{"compound": "ordered Hf0.5Ti0.5Te2(110) slab", "space_group": "Imma", "system": "8.3-Å-thick slab", "method": "DFT-r2SCAN", "density of states N(E) averaged over approximately EF ± 0.2 eV [states/eV per atom]": 0.111}
{"compound": "Ta4MoS10", "space_group": "R3m", "system": "Ta-site vanadium (site 4 of 4), 25% V doping", "method": "r2SCAN+D3(BJ)", "density of states N(E) averaged over approximately EF ± 0.4 eV [states/eV per atom]": 0.344, "spin polarization near EF [%]": -22.30, "net μ_spin per cell [μB]": 2.81, "max. atomic spin moment ms [μB]": 1.049}
{"compound": "Sr3Pd2As3", "space_group": "Cmcm", "method": "MS1", "remark": "doubtful: it includes the strain energy of another functional's geometry", "E_f [eV per atom]": -1.0}
{"compound": "Pt2PdGe", "space_group": "Fmmm", "system": "neutral Pt-site vacancy (VPt) (13-fold site), periodic cell with 32 atoms", "method": "DFT-PBEsol", "density of states N(E) averaged over approximately EF ± 0.4 eV [states/eV per atom]": 0.373}
{"compound": "Cs3YF6", "space_group": "P-1", "system": "F-site O (OF) (site 1 of 3), 1 of 18 replaced", "method": "SevenNet-l3i5 (machine-learned potential)", "substitution energy E_sub [eV]": 4.3}
{"compound": "Ta2CoAl3", "space_group": "P63/mmc", "method": "EAM (force field)", "remark": "doubtful: it relaxed to a cell whose proportions differ from the given one's by over 8%", "VRH shear modulus G [GPa]": 33.89, "Young's modulus (Voigt–Reuss–Hill average) [GPa]": 93.34, "single-crystal elastic constant C11 [GPa]": 169.0, "single-crystal elastic constant C12 [GPa]": 99.28, "single-crystal elastic constant C13 [GPa]": 101.7, "single-crystal elastic constant C33 [GPa]": 199.2}
{"compound": "Hf4C3(10-11) slab", "space_group": "R-3m", "system": "14.1-Å-thick slab", "method": "DFT-r2SCAN", "average distance from each atom to its closest neighbor [Å]": 2.209, "slab thickness d between the centres of the outermost atoms [Å]": 13.30, "min. internuclear distance [Å]": 2.026}
{"compound": "Ti2TaIr", "system": "(110)-oriented film, around 9 angstroms thick, outermost iridium swapped out for rhodium", "method": "DFT-PBEsol", "work function Φ [eV]": 4.3}